Simulation summary

Q: What does r2SCAN+rVV10 give for rubidium potassium copper phosphide (Rb2KCu3P2) (#166)?
A: The shear modulus is 10 GPa and the modulus of elasticity in tension is 26 GPa.

Task: estimate the r2SCAN+rVV10 result for CdInPS (#160).
Answer: shear modulus 25 GPa and modulus of elasticity in tension 67 GPa

Q: What does DFT (r2SCAN) give for intermetallic Y4Tc6RuRh (#164)?
A: The shear modulus is 49 GPa and the modulus of elasticity in tension is 133 GPa.

Q: What does DFT (r2SCAN) give for TlBiNiMnO6 (Pc)?
A: The shear modulus is 75 GPa and the modulus of elasticity in tension is 197 GPa.

Task: estimate the DFT (r2SCAN) result for ScZrNi4B4C2 (#99).
Answer: shear modulus 84 GPa and modulus of elasticity in tension 224 GPa

Q: What does DFT (r2SCAN) give for intermetallic AuZn2 (#189)?
A: The shear modulus is 27 GPa and the modulus of elasticity in tension is 75 GPa.

Q: What does DFT (r2SCAN) give for pyrite CuS2?
A: The shear modulus is 37 GPa and the modulus of elasticity in tension is 98 GPa.

Q: What does DFT (PBEsol) give for CaIrSi2P (#107)?
A: The shear modulus is 61 GPa and the modulus of elasticity in tension is 157 GPa.

Q: What does DFT (r2SCAN) give for Y2AlTeSeBr3Cl2 (#5)?
A: The shear modulus is 5 GPa and the modulus of elasticity in tension is 14 GPa.

Task: estimate the DFT (r2SCAN) result for CdAu2SnSe4 (C2/c).
Answer: shear modulus 10 GPa and modulus of elasticity in tension 28 GPa

Task: estimate the DFT (r2SCAN) result for copper nickel palladium oxide (Cu3NiPd2O6) (#53).
Answer: shear modulus 43 GPa and modulus of elasticity in tension 120 GPa

Task: estimate the DFT (r2SCAN) result for intermetallic Hf2Nb3Cu2 (#65).
Answer: shear modulus 48 GPa and modulus of elasticity in tension 129 GPa

Task: estimate the DFT (r2SCAN) result for cesium beryllium tin telluride (Cs2BeSnTe4) (#15).
Answer: shear modulus 9 GPa and modulus of elasticity in tension 23 GPa

Task: estimate the DFT (r2SCAN) result for SmNiBC (#129).
Answer: shear modulus 87 GPa and modulus of elasticity in tension 222 GPa

Task: estimate the DFT (r2SCAN) result for Sn6SbAs7 (#148).
Answer: shear modulus 41 GPa and modulus of elasticity in tension 104 GPa

Q: What does DFT (r2SCAN) give for MoGeSi (I4mm)?
A: The shear modulus is 173 GPa and the modulus of elasticity in tension is 401 GPa.

Task: estimate the r2SCAN+rVV10 result for magnesium zinc arsenide (MgZnAs2) (#29).
Answer: shear modulus 32 GPa and modulus of elasticity in tension 82 GPa

Task: estimate the DFT (LDA) result for NdN (P63mc).
Answer: shear modulus 33 GPa and modulus of elasticity in tension 91 GPa

Q: What does DFT (r2SCAN) give for BaSi(PO4)2 (C2/m)?
A: The shear modulus is 62 GPa and the modulus of elasticity in tension is 150 GPa.

Task: estimate the r2SCAN+rVV10 result for cadmium zinc beryllium telluride (Cd2ZnBe7Te10) (#5).
Answer: shear modulus 32 GPa and modulus of elasticity in tension 80 GPa

Q: What does r2SCAN+rVV10 give for potassium thallium gallium telluride (KTlGa2Te3) (#10)?
A: The shear modulus is 14 GPa and the modulus of elasticity in tension is 34 GPa.

Q: What does r2SCAN+U give for InMoO3 (R3c)?
A: The shear modulus is 69 GPa and the modulus of elasticity in tension is 185 GPa.

Task: estimate the DFT (r2SCAN) result for nickel aluminum oxide (Ni5Al6O14) (#12).
Answer: shear modulus 109 GPa and modulus of elasticity in tension 276 GPa

Q: What does r2SCAN+rVV10 give for K11In(PO4)4 (#1)?
A: The shear modulus is 15 GPa and the modulus of elasticity in tension is 41 GPa.